DFT-PBE gives cubic BiF3 (space group Fm-3m, cubic) an a of 5.783 angstrom, a theoretical density of 9.135 g cm⁻³ and an average distance from each atom to its closest neighbor of 2.504 angstrom. In experiments on BiF3 (Fm-3m), a = 5.85 Å (BiF3 type) and the density is 8.3 g/cm³ (cubic, 298 K).

DFT-PBE gives PbHfO2S (space group P4/mmm) (at 12 GPa) an a of 4.041 angstrom, a lattice parameter c of 4.965 angstrom, a theoretical density of 9.210 g cm⁻³, an average distance from each atom to its closest neighbor of 2.280 angstrom, a shortest Hf–neighbor distance in the first coordination shell of 2.021 angstrom and a distance from hafnium to the furthest atom in its first coordination sphere of 2.021 angstrom.

DFT-PBEsol gives CdMnSeTe (space group R3m) (remark: not the ground state) an a of 4.362 angstrom, a lattice parameter c of 21.13 angstrom, a theoretical density of 5.351 g cm⁻³, an average distance from each atom to its closest neighbor of 2.622 angstrom, a shortest Se–neighbor distance in the first coordination shell of 2.579 angstrom and a distance from selenium to the furthest atom in its first coordination sphere of 2.633 angstrom.

DFT-PBE gives triclinic Nb2ScYO8 (space group P1, triclinic) (-1.5% uniaxial strain along [010]) an a of 5.171 angstrom, a b-axis length of 5.073 angstrom, a lattice parameter c of 5.387 angstrom, a theoretical density of 5.314 g cm⁻³, an average distance from each atom to its closest neighbor of 2.014 angstrom and a shortest Y–neighbor distance in the first coordination shell of 2.190 angstrom.